Crystal, Symmetry, System, Method, Work function [eV], measured
tetragonal WSi2, I4/mmm, (103) surface, DFT-r2SCAN, 4.55, WSi2 (I4/mmm): work function = 4.7 eV (300 K)
MgPt8Ag, C2/m, (001) surface, DFT-PBE, 5.50, -
Rh2P, Fm-3m, (110) surface, DFT-PBE, 4.78, -
LaNiSi2, #63, "(150) surface plane, no spin", DFT-r2SCAN, 3.71, -
BaZn, Pm-3m, (110) surface, DFT-PBE, 2.52, -
BaCaSb, #139, (001) surface plane, r2SCAN+rVV10, 1.69, -
LaHfRh2, #63, (010) surface plane, r2SCAN+rVV10, 2.65, -
NaCl-type thorium nitride, -, (311) surface plane, r2SCAN+rVV10, 2.69, ThN (Fm-3m): work function = 3.1 eV
La2ON, R-3m, (10-14) surface, DFT-r2SCAN, 2.07, -
Ba3PdO, Pnma, (100) surface, r2SCAN+rVV10, 2.51, -
B2 MgAu, #221, (110) surface plane, DFT-r2SCAN, 4.09, -
Nb4CuSiSb2, I4/mcm, "(110) surface, another cut", DFT-r2SCAN, 4.65, -